DFT results

Calculations on SrAl2Te2Se2 [Cccm] with r²SCAN+rVV10 yield an electron mass (along b) of 0.35 m_e, an electron mass (along a) of 0.42 m_e and an electron mass (along c) of 0.63 m_e.
With DFT (r2SCAN), we obtain for Mo$_{2}$Ni$_{6}$Rh [#12] a resistivity times mean free path along worst axis of 18.7 ×10⁻¹⁶ Ω m².
With DFT (r2SCAN), we obtain for La$_{4}$Fe$_{3}$IrSi$_{4}$ [#115] a mean Bader charge (La) of 1.22 e, a mean Bader charge (Fe) of -0.15 e, a mean Bader charge (Ir) of -1.96 e and a mean Bader charge (Si) of -0.62 e.
With DFT (r2SCAN), we obtain for Ca$_{2}$Au$_{4}$ZnSi$_{3}$ [#115] a states at the Fermi level per eV per atom of its element (Ca 3d) of 0.40, a states at the Fermi level per eV per atom of its element (Au 5d) of 0.11, a states at the Fermi level per eV per atom of its element (Zn 3d) of 0.008 and a states at the Fermi level per eV per atom of its element (Si 3p) of 0.46.
Calculations on Hf$_{4}$CuP [#124] with DFT (r2SCAN) yield a reflectance (450 nm) of 53 %, a reflectance (550 nm) of 55 %, a reflectance (633 nm) of 56 % and a reflectance (650 nm) of 57 %.
With r²SCAN+U, we obtain for In2UBr4Cl2 [C2/m] a mean Bader charge (In) of 0.78 e, a mean Bader charge (U) of 2.31 e, a mean Bader charge (Br) of -0.63 e and a mean Bader charge (Cl) of -0.67 e.
Calculations on CaC$_{2}$ [#166] with r²SCAN+SOC yield a valence spin splitting of 0.00 meV, a valence spin splitting coefficient α of 0.00 eV Å, a conduction spin splitting of 0.00 meV and a conduction spin splitting coefficient α of 0.00 eV Å.
With r²SCAN+rVV10 shifted to the HSE06 gap, we obtain for LiAg$_{2}$LaCl$_{6}$ [#146] an onset of direct absorption at 1 per μm of 4.70 eV, a calculated onset above band gap of 0.35 eV, an onset of direct absorption at 10 per μm of 5.35 eV, a direct absorption at 589 nm of 0.00 per μm and an efficiency of an ideal solar cell 0.5 μm thick by direct absorption of 0.0 %.
Calculations on AgNiTe$_{2}$ [#166] with DFT (r2SCAN) yield a resistivity times mean free path along worst axis of 17.4 ×10⁻¹⁶ Ω m² and a spin polarisation of current of 39 %.
Calculations on MgVIr$_{2}$ [#123] with DFT (r2SCAN) yield a field gradient Vzz (Mg) of -0.25 ×10²¹ V/m², a field gradient's asymmetry (Mg) of 0.00, a quadrupole coupling size (Mg) of 1.21 MHz, a highest NQR line (Mg) of 0.364 MHz, a field gradient Vzz (V) of 0.05 ×10²¹ V/m² and a field gradient's asymmetry (V) of 0.00.
Calculations on NaBaIF$_{2}$ [#99] with r²SCAN+rVV10 shifted to the HSE06 gap yield a refractive index at long wavelengths of 1.65, an electronic permittivity of 2.73, a refractive index at 589 nm of 1.68, a birefringence at long wavelengths of 0.032, a birefringence at 589 nm of 0.037 and a Abbe number of 35.
Calculations on TbRhGe [#62] with DFT (r2SCAN) yield an electrons per atom (filled shells, Ge 4p) of 2.9 and a band centre from the Fermi level (filled shells, Ge 4p) of -3.13 eV.
With DFT (r2SCAN), we obtain for Mn2NiPt8 [C2/m] a volume of 14.8 Å³ per atom.
Calculations on MgIrPdZn [F-43m] with DFT (r2SCAN) yield a volume of 14.3 Å³ per atom.
Calculations on Eu$_{3}$U$_{2}$O$_{10}$ [#12] with hybrid DFT (HSE06) yield a calculated band gap of 1.63 eV.
Calculations on Sc$_{3}$Ni$_{4}$B$_{4}$C$_{3}$ [#139] with DFT (r2SCAN) yield an interband ε2 (0.5 eV) of 35, an interband ε2 (0.75 eV) of 52, an interband ε2 (1 eV) of 29, an interband ε2 (1.25 eV) of 23, an interband ε2 (1.5 eV) of 19 and an interband ε2 (2 eV) of 19.